compound  case  theory  remark  shortest Hf–O bond length [Å]  max. Hf-O bond distance [Å]  hafnium–chlorine bond distance to the adsorbate [Å]
hydroxylated monoclinic HfO2(-111), with 2.3 terminal OH, 2.3 bridging OH and 2.3 H2O per nm²  surface Hf atom (bonded to 6 O, and to Cl of the adsorbate; 1.9 Å below the adsorbate-free surface's top heavy atom; one of 2 alike) beside reacted SiCl4 (split into Cl3Si (on Hf and O) and Cl (with no bond to the surface)), coverage 0.76 per nm²  r²SCAN+rVV10  other products may be lower  2.00  2.32  2.67